DFT results

When C$_8$H$_9$N$_3$O (space group No. 2) is calculated with r2SCAN+rVV10, the stiffness matrix element C$_{45}$ is 1.0 GPa, the stiffness matrix element C$_{46}$ is 0.8 GPa and the stiffness matrix element C$_{56}$ is -0.9 GPa.

We ran r2SCAN on GeO$_2$ (space group No. 20) and found that its number of 4s electrons per germanium atom in filled states is 0.5, its occupied Ge 4s band centre relative to the VBM is -7.33 eV, its number of 4p electrons per germanium atom in filled states is 0.9, its occupied Ge 4p band centre relative to the VBM is -3.78 eV, its number of 2p electrons per oxygen atom in filled states is 5.0 and its occupied O 2p band centre relative to the VBM is -1.89 eV.

When HoI$_3$O$_9$ (space group No. 14) is calculated with r2SCAN, the number of 5d electrons per holmium atom in filled states is 1.1, the occupied Ho 5d band centre relative to the VBM is -3.17 eV, the number of 5p electrons per iodine atom in filled states is 2.2, the occupied I 5p band centre relative to the VBM is -4.91 eV, the number of 2p electrons per oxygen atom in filled states is 4.9 and the occupied O 2p band centre relative to the VBM is -2.14 eV.

We ran r2SCAN on Al$_2$Ni$_9$Co (space group No. 2) and found that its saturation magnetisation μ_0M_s is 0.51 T and its spin polarization of the density of states at the Fermi level is -62 %.